DFT results

Task: estimate the DFT (r2SCAN) result for HeSc7As7 (R3) (non-spin-polarized).
Answer: E_f -1.33 eV per atom

Q: What does DFT (r2SCAN) give for La5Se2S5 (C2/m)?
A: The atomic volume is 27.9 Å³ per atom.